First-principles data

Ta2Nb2AsP3 [Cm] by MS2 (remark: doubtful: it includes the strain energy of another functional's geometry) -> formation energy -0.90 eV per atom
α-Al2O3, (0001) facet, slab thickness = 6.6 Å by DFT-PBE -> surface energy 1.50 J/m²; vs expt.: Al2O3 (R-3c): mean surface energy = 1 J/m² (from equilibrium with liquid nickel, sessile drop)
WMoS2Se2 [Pm], As substituting for Se (site 1 of 4), 1 in 8 by optB88-vdW (remark: doubtful: it includes the strain energy of another functional's geometry) -> substitution energy 1.44 eV
ordered Cd0.375Zn0.625S [P3m1], Mg incorporated on the Zn sublattice (site 1 of 5), on 1 of 15 sublattice sites by DFT-PBEsol -> lattice constant a 3.907 Å, lattice constant c 25.86 Å, mean distance from the doped site to its 4 nearest neighbours 2.448 Å, change in volume per atom 0.676 %
In2SSe2, nanosheet by DFT-PBEsol -> lattice constant a 3.857 Å, lattice constant b 6.855 Å, height between the outermost atoms 6.425 Å
Al3P2As [P3m1], neutral P self-interstitial, -1.2% biaxial strain in the (0001) plane (cubic {111}), 24-atom supercell, referenced to the pure elements by PET-OMat-S (machine-learned potential) -> formation energy 3.32 eV
HfSiO4 [Cmmm], (010) facet, slab thickness = 9.8 Å by DFT-PBEsol -> calculated band gap 1.01 eV; vs expt.: bulk HfSiO4 (amorphous): band gap = 6.0 eV
ZrCuSi2 [P4/nmm], Ga incorporated on the Si sublattice (4-fold site), on 1 of 16 sublattice sites by DFT-PBEsol -> lattice constant a 3.687 Å, lattice constant c 8.947 Å, mean distance from the doped site to its 4 nearest neighbours 2.464 Å, change in volume per atom 0.486 %
Ga2AsN [Cm], (010) facet, slab thickness = 16.0 Å by DFT-PBE (remark: doubtful: it includes the strain energy of another functional's geometry) -> surface energy 0.55 J/m²
CoAl3 [Pm-3m], Ga incorporated on the Al sublattice, on 1 of 24 sublattice sites by DFT-PBEsol -> density of states within about 0.4 eV of the Fermi level 0.405 states/eV per atom
GeSSe [P3m1], nanosheet, number of layers: 2 by r2SCAN+D3(BJ) (remark: doubtful) -> ionization energy 5.71 eV
ZrV2O6H2 [P-3m1] by PBE+D3(BJ) -> lattice constant a 5.794 Å, lattice constant c 5.538 Å, density 3.002 g/cm³, mean distance to the nearest neighbour 1.705 Å, mean spacing of the layers 5.538 Å
CSi5 [P3m1], B substituting for Si (site 2 of 5), 1 in 20 by SevenNet-l3i5 (machine-learned potential) -> substitution energy -0.35 eV
ordered FeGe0.5Si0.5 [P-6m2] by DFT (LDA) -> density of states within about 0.4 eV of the Fermi level 0.806 states/eV per atom, spin polarisation near the Fermi level -54.77 %, largest spin moment on one atom 1.301 μB
Sr2HfTiO6 [I4/m] by SCAN (remark: doubtful: it includes the strain energy of another functional's geometry) -> energy of mixing from SrHfO3 and SrTiO3 in the I4/mcm structure 7.105 meV/atom
ZrHfS2Se2 [P-3m1], Cl incorporated on the S sublattice, on 1 of 8 sublattice sites by PBE+D3(BJ) -> substitution energy -0.23 eV